DFT results

protonolysis reaction ScBr₃(g) + HCOOH(g) → Sc(HCOO)Br₂(g) + HBr(g) by ωB97M-V//ωB97X-D3(BJ) (remark: this method missed its lab check on activation energies; the saddle lies below the separated products) => ΔH‡(298 K) relative to separated reactants on the singlet surface -63.0 kJ mol⁻¹
abstraction reaction SiHCl₃ + SiCl₃ → SiHCl₂ + SiCl₄ in the gas phase by PBE0-D3(BJ)//ωB97X-D3(BJ) (remark: the same calculation in ωB97M-V missed its lab check on activation energies) => activation enthalpy at 298 K relative to the separated reactants on the doublet surface 58.5 kJ mol⁻¹
gas-phase reaction Si(CH3)3(OCH(CH2N(CH3)2)(CH3)) → CH3N(CH3)CH2CHCH2 + Si(CH3)3(OH) by ωB97M(2)//PBE0-D3(BJ) (remark: the same calculation in ωB97M-V missed its lab check on main-group barriers) => activation enthalpy ΔH‡ at 298 K, one step 262.5 kJ mol⁻¹
gas-phase reaction InH2(NEtMe) → InH2(NHMe) + C2H4 by r²SCAN-D4//PBE0-D3(BJ) (remark: not checked against measurements) => ΔH‡_298K for a single step 257.4 kJ mol⁻¹
the gas-phase reaction Al(N(CH3)2)2(acac) → Al(CH3C(O)CHC(CH2)O)(N(CH3)2) + HN(CH3)2, acac: acetylacetonate by PBE0-D3(BJ) (remark: the same calculation in ωB97M-V missed its lab check on main-group barriers; the saddle lies below the separated products) => activation enthalpy ΔH‡ at 298 K, one step 115.9 kJ mol⁻¹, S(TS) − S(reactants) at 298 K and 1 bar, single step -26 J/(mol K)
gas-phase protolysis RhCp(CO)2 + HI → RhI(CO)2 + CpH by PBE0-D3(BJ)//ωB97X-D3(BJ) (remark: the same calculation in ωB97M-V missed its lab check on activation energies) => ΔH‡(298 K) relative to separated reactants on the singlet surface 72.4 kJ mol⁻¹
gas-phase protolysis NiCp2 + N2H4 → Ni(NH2NH)Cp + CpH by ωB97M-V//ωB97X-D3(BJ) (remark: this method missed its lab check on activation energies) => enthalpy barrier at 298 K with respect to the free reactants on the triplet potential energy surface 132.5 kJ mol⁻¹
gas-phase reaction GeH4 → GeH2 + H2 by r²SCAN-D4//PBE0-D3(BJ) (remark: the same calculation in ωB97M-V missed its lab check) => ΔH‡_298K for a single step 191.5 kJ mol⁻¹
gas-phase reaction TaF4(OiPr) → TaHF4 + Me2CO by CCSD(T)//ωB97M-V (remark: not checked against measurements; the saddle lies below the separated products) => ΔH‡_298K for a single step 169.4 kJ mol⁻¹
gas-phase reaction SiMe3(NMe2) + NH3 → SiMe2(NH2)(NMe2) + CH4 by ωB97M(2)//PBE0-D3(BJ) (remark: not checked against measurements; the barrier from the reactants' complex may be much higher) => one-step activation enthalpy at 298 K relative to the separated reactants 213.9 kJ mol⁻¹
the gas-phase protolysis Ir(C2H4)2Cp + HI → Ir(C2H4)2I + CpH by r²SCAN-D4//ωB97X-D3(BJ) (remark: the same calculation in ωB97M-V missed its lab check on activation energies) => ΔH‡(298 K) relative to separated reactants on the singlet surface 84.7 kJ mol⁻¹
gas-phase reaction Ru(cymene) + Si(NH2)4 → RuH(NHSi(NH2)3)(cymene), second reactant: a molecular model of an amino group; surface modeled: silicon nitride; cymene: p-cymene by r²SCAN-D4//ωB97X-D3(BJ) (ωB97X-V for some structures) (remark: not checked against measurements; another of the model's groups binds in the highest saddle, which may lie too low) => enthalpy barrier at 298 K with respect to the free reactants on the triplet potential energy surface -39.8 kJ mol⁻¹
the gas-phase reaction ZrEt4 → ZrHEt3 + C2H4 by PBE0-D3(BJ)//ωB97M-V (remark: not checked against measurements; the saddle lies below the separated products) => ΔH‡_298K for a single step 102.1 kJ mol⁻¹
the gas-phase reaction Si(NMe2)3(NEt2) → Si(NHEt)(NMe2)3 + C2H4 by ωB97M-V//PBE0-D3(BJ) (remark: not checked against measurements) => ΔH‡_298K for a single step 283.3 kJ mol⁻¹, one-step free-energy barrier, ΔG‡, at T = 298 K and p = 1 bar 286 kJ mol⁻¹, one-step free-energy barrier, ΔG‡, at T = 500 K and p = 1 bar 287 kJ mol⁻¹, one-step free-energy barrier, ΔG‡, at T = 700 K and p = 1 bar 288 kJ mol⁻¹
the gas-phase reaction In(NEt2)3 → In(NHEt)(NEt2)2 + C2H4 by PBE0-D3(BJ) (remark: not checked against measurements) => ΔH‡_298K for a single step 243.6 kJ mol⁻¹, molar entropy of activation for one step at 298 K and 1 bar 5 J/(mol K)
gas-phase reaction SnH3(OMe) → SnH2 + MeOH by CCSD(T)//PBE0-D3(BJ) (remark: not checked against measurements) => ΔH‡_298K for a single step 191.2 kJ mol⁻¹
gas-phase reaction Si3H8 + NH3 → SiH(SiH3)2(NH2) + H2 by ωB97M-V//PBE0-D3(BJ) in PySCF (remark: not checked against measurements; the barrier from the reactants' complex may be much higher) => one-step activation enthalpy at 298 K relative to the separated reactants 151.2 kJ mol⁻¹
gas-phase reaction SiF3(OEt) → SiF3(OH) + C2H4 by ωB97M(2)//PBE0-D3(BJ) (remark: not checked against measurements) => ΔH‡_298K for a single step 246.1 kJ mol⁻¹
gas-phase reaction Al(N(CH3)2)2(iPr-amd) → Al(CH3CH(CH3)NC(CH2)NCH(CH3)CH3)(N(CH3)2) + HN(CH3)2, iPr-amd: N,N'-diisopropylacetamidinate by r²SCAN+rVV10//PBE0-D3(BJ) (remark: the same calculation in ωB97M-V missed its lab check on main-group barriers; the saddle lies below the separated products) => activation enthalpy ΔH‡ at 298 K, one step 156.1 kJ mol⁻¹
gas-phase reaction SiH2(NEt2)2 → SiH(NEt2) + HNEt2 by CCSD(T)//PBE0-D3(BJ) (remark: not checked against measurements) => ΔH‡_298K for a single step 279.6 kJ mol⁻¹
the gas-phase protolysis TaF5 + HCOOH → Ta(HCOO)F4 + HF by PW6B95-D3(BJ)//ωB97X-D3(BJ) (remark: the same calculation in ωB97M-V missed its lab check on activation energies; the saddle lies below the separated products) => ΔH‡(298 K) relative to separated reactants on the singlet surface -10.4 kJ mol⁻¹
gas-phase reaction SnCl3(NEtMe) → SnHCl3 + MeN=CHMe by CCSD(T)//PBE0-D3(BJ) (remark: not checked against measurements) => ΔH‡_298K for a single step 225.3 kJ mol⁻¹
the gas-phase reaction TiCp2Cl2 + H2 → TiCp2HCl + HCl by ωB97M-V//PBE0-D3(BJ) (remark: not checked against measurements) => one-step activation enthalpy at 298 K relative to the separated reactants 135.5 kJ mol⁻¹, one-step Gibbs activation energy at 298 K and 1 bar with respect to the free reactants 171 kJ mol⁻¹, one-step Gibbs activation energy at 500 K and 1 bar with respect to the free reactants 196 kJ mol⁻¹, one-step Gibbs activation energy at 700 K and 1 bar with respect to the free reactants 222 kJ mol⁻¹
the gas-phase reaction SiH2Me2 + HF → SiHMe2F + H2 by r²SCAN-D4//PBE0-D3(BJ) (remark: not checked against measurements; the barrier from the reactants' complex may be much higher) => one-step activation enthalpy at 298 K relative to the separated reactants 95.6 kJ mol⁻¹
gas-phase reaction Sn(NEtMe)4 + HF → SnF(NEtMe)3 + HNEtMe by r²SCAN-D4//PBE0-D3(BJ) (remark: not checked against measurements; the reactants first form a complex; the barrier from the reactants' complex may be much higher) => one-step activation enthalpy at 298 K relative to the separated reactants -69.5 kJ mol⁻¹
the gas-phase reaction GaMe2(NHiPr) → GaMe2(NH2) + propene by ωB97M(2)//PBE0-D3(BJ) (remark: not checked against measurements) => ΔH‡_298K for a single step 299.8 kJ mol⁻¹
the gas-phase reaction TeH(OH) → Te + H2O by ωB97M-V//PBE0-D3(BJ) (remark: not checked against measurements; the products need a change of spin) => ΔH‡_298K for a single step 172.5 kJ mol⁻¹, one-step free-energy barrier, ΔG‡, at T = 298 K and p = 1 bar 174 kJ mol⁻¹, one-step free-energy barrier, ΔG‡, at T = 500 K and p = 1 bar 175 kJ mol⁻¹, one-step free-energy barrier, ΔG‡, at T = 700 K and p = 1 bar 176 kJ mol⁻¹
the gas-phase reaction Al(CH3CH(CH3)O)I2 → Al(CH3)I2 + CH3CHO by r²SCAN-D4//PBE0-D3(BJ) (remark: the same calculation in ωB97M-V missed its lab check on main-group barriers; the saddle lies below the separated products) => activation enthalpy ΔH‡ at 298 K, one step 129.6 kJ mol⁻¹
gas-phase reaction Mg(vinyl)2 → MgH(vinyl) + C2H2 by PBE0-D3(BJ) (remark: not checked against measurements) => ΔH‡_298K for a single step 190.2 kJ mol⁻¹, molar entropy of activation for one step at 298 K and 1 bar -13 J/(mol K)
the gas-phase reaction Sc(acac)3 → Sc(CH3C(O)CHC(CH2)O)(acac) + Hacac, Hacac: acetylacetone (enol), acac: acetylacetonate by optB88-vdW//ωB97M-V (remark: the same calculation in ωB97M-V missed its lab check on main-group barriers; the saddle lies below the separated products) => activation enthalpy ΔH‡ at 298 K, one step 163.4 kJ mol⁻¹
gas-phase reaction Al(CH3CH(CH2)CH3)I2 → Al(CH3)I2 + CH3CHCH2 by ωB97M-V//PBE0-D3(BJ) (remark: this method missed its lab check on main-group barriers) => activation enthalpy ΔH‡ at 298 K, one step 148.7 kJ mol⁻¹
the gas-phase reaction Si(OiPr)4 + HF → SiF(OiPr)3 + iPrOH by ωB97M-V//PBE0-D3(BJ) (remark: not checked against measurements; the barrier from the reactants' complex may be much higher) => one-step activation enthalpy at 298 K relative to the separated reactants 48.1 kJ mol⁻¹, one-step Gibbs activation energy at 298 K and 1 bar with respect to the free reactants 93 kJ mol⁻¹, one-step Gibbs activation energy at 500 K and 1 bar with respect to the free reactants 123 kJ mol⁻¹, one-step Gibbs activation energy at 700 K and 1 bar with respect to the free reactants 153 kJ mol⁻¹